Simulation summary

* chlorinated α-Al2O3(0001), with 5.1 terminal Cl and 5.1 bridging OH per nm², surface Al atom (bonded to 3 O, H and Cl; 1.9 Å below the adsorbate-free surface's top heavy atom) beside the adsorbed product of the step O-H* + SiH2(NEt2)2 → O-SiH2(NEt2)* + HNEt2, coverage 0.73 per nm²: HSE06 ΔSCF on r2SCAN+rVV10 geometries (remark: its lab check passed, but had no case like this; the product may have lower forms) ΔBE(Al 2p3/2) vs. the substrate peak 0.14 eV